DFT results

When YCu2Ni2In [P-4m2] (2 + 2 superlattice) is calculated with PET-OMat-S (machine-learned potential), the Hill-averaged shear modulus GH is 45.58 GPa, the Young's modulus E in the Hill approximation is 120.4 GPa, the Poisson's ratio (Hill) is 0.321, the longitudinal sound velocity vl (polycrystalline) is 4.588 km/s, the isotropic aggregate VS is 2.358 km/s and the elastic Debye temperature θD is 317.9 K.
We ran MACE-MPA-0+D3(BJ) (machine-learned potential) on ZrSnSi2O8 [I-4] (1 + 1 superlattice) and found that its Hill-averaged shear modulus GH is 83.52 GPa, its Young's modulus E in the Hill approximation is 222.6 GPa, its maximum phonon frequency at Γ (simulation cell) is 861.4 cm^-1, its Poisson's ratio (Hill) is 0.332, its longitudinal sound velocity vl (polycrystalline) is 7.824 km/s and its isotropic aggregate VS is 3.921 km/s.
When Zn2SnGeAs4 [I-4] (superlattice, 1/1 stacking) is calculated with PET-OMAD-S (machine-learned potential) (remark: doubtful: a label or description may not fit the structure that was computed), the Hill-averaged shear modulus GH is 32.73 GPa, the Young's modulus E in the Hill approximation is 83.31 GPa and the maximum phonon frequency at Γ (simulation cell) is 254.1 cm^-1.
We ran DFT (r2SCAN) on zinc blende SiGe [F-43m] and found that its Hill-averaged shear modulus GH is 64.31 GPa, its Young's modulus E in the Hill approximation is 154.0 GPa, its elastic constant C11 is 149.1 GPa, its elastic constant C12 is 52.79 GPa, its elastic constant C44 is 78.07 GPa and its Poisson's ratio (Hill) is 0.198.
When VWC2 [Imm2] is calculated with PET-OMat-S (machine-learned potential), the Hill-averaged shear modulus GH is 204.9 GPa, the Young's modulus E in the Hill approximation is 509.4 GPa, the Poisson's ratio (Hill) is 0.243, the longitudinal sound velocity vl (polycrystalline) is 7.455 km/s, the isotropic aggregate VS is 4.342 km/s and the elastic Debye temperature θD is 668.1 K.
We ran hybrid DFT (HSE06) on AgGaSeS [Pmm2] (3 + 3 superlattice) and found that its Hill-averaged shear modulus GH is 21.71 GPa, its Young's modulus E in the Hill approximation is 58.13 GPa, its Poisson's ratio (Hill) is 0.339, its longitudinal sound velocity vl (polycrystalline) is 4.166 km/s, its isotropic aggregate VS is 2.056 km/s and its elastic Debye temperature θD is 240.5 K.
We ran PET-MAD-S 1.6 (machine-learned potential) on NaSrZnBi [F-43m] and found that its Hill-averaged shear modulus GH is 9.72 GPa, its Young's modulus E in the Hill approximation is 25.96 GPa, its elastic constant C11 is 43.77 GPa, its elastic constant C12 is 17.43 GPa, its elastic constant C44 is 7.93 GPa and its maximum phonon frequency at Γ (simulation cell) is 134.2 cm^-1.
We ran DFT (LDA) on zinc blende InN and found that its Hill-averaged shear modulus GH is 55.06 GPa, its Young's modulus E in the Hill approximation is 146.8 GPa, its elastic constant C11 is 185.5 GPa, its elastic constant C12 is 127.5 GPa, its elastic constant C44 is 84.48 GPa and its Poisson's ratio (Hill) is 0.333.